Compound, Space group, Method, Result
Ba2H3Br, P-3m1, r²SCAN, average Bader volume per Ba atom 26.9 Å³; average Bader volume per H atom 12.5 Å³; average Bader volume per Br atom 40.1 Å³
BaMoF5, P212121, r2SCAN+U, ΔEf -3.42 eV atom⁻¹